First-principles data

Q: What does r2SCAN + spin-orbit coupling give for Li$_{3}$N (P6/mmm)?
A: The undoped a-axis Seebeck coefficient at 900 K is -401 uV/K and the thermopower S (undoped, c direction, 900 K) is -889 uV/K.

Task: estimate the r2SCAN result for LiScP$_{2}$O$_{7}$ (P2$_{1}$).
Answer: electronic dielectric constant 2.67, ε$_{0}$ − ε$_{∞}$ 4.22, n 1.63, birefringence δ 0.037, normal-incidence reflectance below the band gap 0.058 and electronic polarizability volume 11.8 Å³ per formula unit

Q: What does r2SCAN give for Li3GaN2 (Ia-3)?
A: The vibrational free energy at 50 K is 79 meV atom⁻¹, the vibrational free energy at 100 K is 78 meV atom⁻¹, the vibrational free energy at 200 K is 74 meV atom⁻¹, the vibrational free energy at 298 K is 63 meV atom⁻¹, the vibrational free energy at 600 K is -4 meV atom⁻¹ and the vibrational free energy at 1000 K is -147 meV atom⁻¹.

Task: estimate the r2SCAN+U result for Ag2CuFeO4 (P2/m).
Answer: silver phonon band centre 124 1/cm, copper phonon band centre 248 1/cm, iron phonon band centre 239 1/cm and oxygen phonon band centre 435 1/cm

Task: estimate the r2SCAN + spin-orbit coupling result for La$_{2}$BiCuS$_{5}$ (Pnma) (remark: The undoped crystal's own electrons and holes change the coefficient by 10 μV/K or more up to 10¹⁸ per cm³ at 900 K, and the second set's often at heavier doping and lower temperature too. Those values hang on the gap, and on giving electrons and holes the same relaxation time. r2SCAN usually makes a gap too narrow. HSE06 gives these bands a gap of 1.56 eV).
Answer: undoped a-axis Seebeck coefficient at 600 K -67 uV/K, undoped a-axis Seebeck coefficient at 900 K -20 uV/K, intrinsic S$_{bb}$(600 K) -589 uV/K, intrinsic S$_{bb}$(900 K) -434 uV/K, thermopower S (undoped, c direction, 600 K) -164 uV/K and thermopower S (undoped, c direction, 900 K) -188 uV/K

Q: What does r2SCAN give for BiPtAlO6 (P-31c)?
A: The square root of the c-axis mean-square displacement (MSD) of O at 298 K is 0.079 Å and the u$_{rms}$ of O perpendicular to c at 298 K is 0.070 Å.

Q: What does r2SCAN give for LaIr$_{2}$ (Fd$\bar{3}$m)?
A: The phonon cutoff energy is 23 meV.

Q: What does r2SCAN and HSE06 give for Li₆CuB₄O₁₀ (P1̄, triclinic)?
A: The frequency ω of the strongest infrared-active mode is 1369 1/cm, the infrared intensity I$_{IR}$ of the strongest IR-active phonon is 3527 km/mol, the combined IR intensity of all vibrational modes is 13683 km/mol and the highest LO frequency of the IR-active modes is 1559 1/cm.